DFT results

Calculations on cubic hafnia with DFT (r2SCAN) (remark: doubtful: it includes the strain energy of another functional's geometry) yield a relative energy vs. the P42/nmc polymorph of 37.11 meV atom⁻¹.
With DFT (r2SCAN), we obtain for orthorhombic GeS2 (space group Fdd2) (remark: doubtful: it includes the strain energy of another functional's geometry) a relative energy vs. the P42/nmc polymorph of -39.69 meV atom⁻¹.
Calculations on ZrSe2 (space group I41/amd) with SevenNet-0 (machine-learned potential) (remark: doubtful: it includes the strain energy of another functional's geometry) yield a relative energy vs. the P42/nmc polymorph of -12.67 meV atom⁻¹.
Calculations on zirconium disulfide (ZrS₂) (space group Fm-3m) with PET-MAD-S 1.6 (machine-learned potential) yield a relative energy vs. the P42/nmc polymorph of 67.59 meV atom⁻¹.